According to r2SCAN+rVV10, tetragonal Mo5Si3(101)/tetragonal Sr3SiO5(110) (remark: this method failed a lab check: work of separation) has an ideal work of separation of 1.57 J m⁻².
According to r2SCAN+rVV10, orthorhombic CoAsS(010)/monoclinic InGa3N4(010) [wurtzite (11-20)] has an ideal work of separation of 2.09 J m⁻², a shortest distance across the interface of 2.08 Å and an interfacial dipole of 0.31 eV.